- gas-phase reaction AlCl2(OEt) → AlCl2(OH) + C2H4: PBE0-D3(BJ) magnitude of the transition state's imaginary frequency 1805 cm-1, C-H distance in the transition state (breaking bond) 1.331 Å, O-C distance in the transition state (breaking bond) 1.972 Å, O-H distance in the transition state (forming bond) 1.326 Å
- the gas-phase reaction InEt2(hmds) + NH3 → InEt2(NH2) + SiMe3(NHSiMe3), hmds: bis(trimethylsilyl)amido: PBE0-D3(BJ) magnitude of the transition state's imaginary frequency 1249 cm-1, N-H distance in the transition state (breaking bond) 1.347 Å, In-N distance in the transition state (breaking bond) 2.353 Å, N-H distance in the transition state (forming bond) 1.266 Å, In-N distance in the transition state (forming bond) 2.200 Å
- gas-phase reaction Mg(EtCp)2 + H2O → Mg(EtCp)(OH) + EtCpH: PBE0-D3(BJ) magnitude of the transition state's imaginary frequency 729 cm-1, O-H distance in the transition state (breaking bond) 1.413 Å, Mg-C distance in the transition state (breaking bond) 3.161 Å, C-H distance in the transition state (forming bond) 1.268 Å, Mg-O distance in the transition state (forming bond) 1.906 Å
- gas-phase reaction Rh(thd)(C2H4)2 + H2 → RhH(C2H4)2 + Hthd, thd: 2,2,6,6-tetramethyl-3,5-heptanedionato: PBE0-D3(BJ) magnitude of the transition state's imaginary frequency 524 cm-1, H-H distance in the transition state (breaking bond) 0.914 Å, Rh-O distance in the transition state (breaking bond) 2.930 Å, O-H distance in the transition state (forming bond) 1.414 Å, Rh-H distance in the transition state (forming bond) 1.727 Å